DFT results

Compound	Theory	Remark	Dissociation energy at 0 K [eV]
gas-phase dissociation GaMe2(vinyl)⁺ → GaMe(vinyl) + CH3⁺	ωB97M-V//ωB97X-D3(BJ)	not checked against measurements	4.36
dissociation of rearranged Ti(O)H₂⁺ into Ti(O)H⁺ and H in the gas phase	ωB97M-V//ωB97X-D3(BJ)	not checked against measurements; unsure, as CCSD(T) disagrees	3.32